Q: What does HSE give for monoclinic Rb5TlCl2Br4 (Cm)?
A: The average bond length from Tl to its 6 closest atoms is 3.368 angstrom and the average bond length from Rb to its 6 closest atoms is 3.430 angstrom.

Task: estimate the HSE result for monoclinic K4TlInCl6 (C2/m).
Answer: average bond length from Tl to its 6 closest atoms 3.237 angstrom and average bond length from In to its 6 closest atoms 3.221 angstrom